Calculated properties

Calculations on CaYTiNbO6 in Cc with r2SCAN yield a shear modulus of elasticity of 79 GPa and a modulus of elasticity of 207 GPa.
Calculations on KNaBaMgI6 in Cc with r2SCAN yield a shear modulus of elasticity of 4 GPa and a modulus of elasticity of 11 GPa.
Calculations on S6O18 in P-1 with r2SCAN+D4 yield a shear modulus of elasticity of 8 GPa and a modulus of elasticity of 19 GPa.
With r2SCAN, we obtain for NiTaN2 in C2/m a shear modulus of elasticity of 62 GPa and a modulus of elasticity of 170 GPa.
Calculations on K3V2O6 in I4/mmm with r2SCAN+U yield a shear modulus of elasticity of 38 GPa and a modulus of elasticity of 97 GPa.
With r2SCAN, we obtain for Y2Mn3Al in R-3m a shear modulus of elasticity of 49 GPa and a modulus of elasticity of 117 GPa.
Calculations on Sc6Ni12Cu6Ga14Ge in R3 with r2SCAN yield a shear modulus of elasticity of 68 GPa and a modulus of elasticity of 175 GPa.
Calculations on Ag2MgSnTe4 in I-42m with r2SCAN+rVV10 yield a shear modulus of elasticity of 12 GPa and a modulus of elasticity of 33 GPa.
With r2SCAN, we obtain for MgNiAl2O6 in R-3 a shear modulus of elasticity of 136 GPa and a modulus of elasticity of 339 GPa.
Calculations on Ti2TcO6 in Pbcn with r2SCAN yield a shear modulus of elasticity of 95 GPa and a modulus of elasticity of 250 GPa.
With r2SCAN, we obtain for SrO2 in P1 a shear modulus of elasticity of 35 GPa and a modulus of elasticity of 90 GPa.
With r2SCAN, we obtain for LiMnMoO4F in Cc a shear modulus of elasticity of 27 GPa and a modulus of elasticity of 70 GPa.
With r2SCAN+rVV10, we obtain for MgSO3·5H2O in Cm a shear modulus of elasticity of 8 GPa and a modulus of elasticity of 22 GPa.
With r2SCAN, we obtain for LuZrO3F in Pc a shear modulus of elasticity of 83.8 GPa and a modulus of elasticity of 217 GPa.
With r2SCAN, we obtain for Ba2MgO3 in C2/c a shear modulus of elasticity of 36 GPa and a modulus of elasticity of 94 GPa.
With r2SCAN, we obtain for Li5CaF7 in Cmcm a shear modulus of elasticity of 46 GPa and a modulus of elasticity of 114 GPa.
Calculations on Li3CuBeS3 in Cm with r2SCAN yield a shear modulus of elasticity of 30 GPa and a modulus of elasticity of 76 GPa.
With r2SCAN+rVV10, we obtain for KNbSe2 in P6_3/mmc a shear modulus of elasticity of 43 GPa and a modulus of elasticity of 106 GPa.
Calculations on Mg3MoN4 in P-1 with PBEsol yield a shear modulus of elasticity of 112 GPa and a modulus of elasticity of 268 GPa.
Calculations on Cu2Cr3TeS4 in P6/mmm with r2SCAN yield a shear modulus of elasticity of 13 GPa and a modulus of elasticity of 36 GPa.
With r2SCAN, we obtain for Zr3Nb2Ge3 in Cmcm a shear modulus of elasticity of 71 GPa and a modulus of elasticity of 184 GPa.
With r2SCAN, we obtain for TaNb2O8 in C2/m a shear modulus of elasticity of 63 GPa and a modulus of elasticity of 170 GPa.
With r2SCAN+U, we obtain for PbCuO2 in Imma a shear modulus of elasticity of 31 GPa and a modulus of elasticity of 85 GPa.
With r2SCAN, we obtain for YZrO2N in Pna2_1 a shear modulus of elasticity of 98 GPa and a modulus of elasticity of 251 GPa.